DFT results

Within r2SCAN+SOC, conduction electrons in Sr6YGa(BO3)6 (space group R-3) is found to have a thermopower S with 1e+18 carriers/cm³ at 600 K of -504 μV/K, a thermopower S with 1e+19 carriers/cm³ at 600 K of -308 μV/K and a thermopower S with 1e+20 carriers/cm³ at 600 K of -132 μV/K. Within r2SCAN meta-GGA, orthorhombic perovskite HoGaO3 is found to have an εs of 18.4. SrGaO(BO3) (space group Pccn) was studied in r2SCAN meta-GGA, where its 1D u_rms(Sr) at 298 K equals 0.093 Å, its 1D u_rms(Ga) at 298 K equals 0.085 Å, its 1D u_rms(B) at 298 K equals 0.095 Å and its 1D u_rms(O) at 298 K equals 0.111 Å. LaAlTe2 (space group Pm) was studied in r2SCAN+rVV10 and r2SCAN, where its second-order elastic constant C44 equals 36.2 GPa, its second-order elastic constant C55 equals 35.6 GPa, its second-order elastic constant C66 equals 50.3 GPa, its second-order elastic constant C15 equals -3.4 GPa, its second-order elastic constant C25 equals -2.0 GPa and its second-order elastic constant C35 equals -5.7 GPa.